{"formula": "clean (-111)-oriented monoclinic ZrO2 surface", "case": "S atom (in C4H9S; bonded to C, and to Zr of the surface; accepting an H bond from O) of reacted BuSH (split into C4H9S (on Zr) and H (on O)), coverage 0.75 per nm²", "xc": "r2SCAN+rVV10", "remark": "other products may be lower", "bond length S-C [Å]": 1.83, "bond length S-Zr (to the surface) [Å]": 2.61, "hydrogen-bond length from H to its acceptor (accepted from O) [Å]": 2.44, "height above the adsorbate-free surface's top heavy atom [Å]": 1.0}